{"formula": "neutral Ca atom interacting with a neutral Ba atom in vacuum", "case": "lowest electronic state found, relative to the separated-atom limit", "xc": "scalar-relativistic CCSD(T)", "remark": "not checked against measurements", "energy relative to the separated atoms at R = 1.6 Å [eV]": 26.31, "energy relative to the separated atoms at R = 1.8 Å [eV]": 14.48, "energy relative to the separated atoms at R = 2 Å [eV]": 8.206, "energy relative to the separated atoms at R = 2.2 Å [eV]": 4.949}